aqueous [Fe(C4H5O6)(H2O)4]²⁺, octahedral, sextet, ligand bound by 1 alcohol OH and 1 carboxyl O, protonated at alcohol O, carboxyl O and coordinated alcohol O; ligand, in any protonation state: L-tartrate / ωB97M-V/SMD//B3LYP-D4 with no outer waters / intrinsic atomic orbital (IAO) charge of the Fe atom: 1.97 e / intrinsic atomic orbital charge on the L-tartrate ligand: -0.49 e / average IAO charge per water ligand: 0.13 e / max q_IAO(H): 0.458 e / spin population at the Fe center: 4.36